Crystal	Theory	Shortest interatomic distance across the interface [Å]	Interface dipole Δ [eV]
ScPt3(100) [Pm-3m]/AlSb(100) [F-43m]	r²SCAN+rVV10	2.41	-0.167
Ca(110) [Fm-3m]/SrAgP(10-10) [P6_3/mmc]	r²SCAN+rVV10	2.77	-0.370